Calculated properties

trigonal ordered Cs1.5Rb0.5HgCl4 in P-3m1, No. 164 by HSE06 hybrid DFT → theoretical direct band gap 4.52 eV, theoretical SOC-corrected band gap 4.46 eV, theoretical E_g^dir (with SOC) 4.46 eV
MnC6O6N2H6S2F6 in P-1 by HSE06 hybrid DFT → theoretical direct band gap 6.36 eV